Simulation summary

When orthorhombic CaLaSi2 in Amm2 is calculated with r2SCAN, the formation energy is -0.70 eV per atom.